DFT results

crystal & case & theory & remark & result \\
\hline
B-doped silica glass with B/Si = 4/15 (simulated as Si$_{30}$B$_8$O$_{72}$) & one CO2 molecule, at one cell's bottleneck, in a ring of 6 Si, 2 B and 8 O atoms, centred 1.98 Å from the nearest atom of the undisturbed glass, closest contact C to O 2.32 Å, at the transition state & r2SCAN+rVV10 & the glass is a bond-switching model & net Bader charge on the molecule -0.05 e; internuclear distance of the longest bond in the molecule 1.170 Å; maximum host-atom displacement 0.58 Å; E$_{strain}$ (glass) 0.54 eV \\
non-crystalline As$_2$Se$_3$ & one NO molecule, at one cell's bottleneck, centred 1.89 Å from the nearest atom of the undisturbed glass, closest contact N to As 2.17 Å, at the transition state & r2SCAN+rVV10 & a learned potential made the glass; the search can miss sites where the gas takes an electron or reacts; what the saddle joins is unconfirmed; the gas is partly an ion, which semilocal DFT favours & net Bader charge on the molecule -0.43 e; guest-to-free-molecule spin moment ratio 0.91; molecular bond distance d$_{mol}$ 1.210 Å; maximum host-atom displacement 0.65 Å; E$_{strain}$ (glass) 0.49 eV \\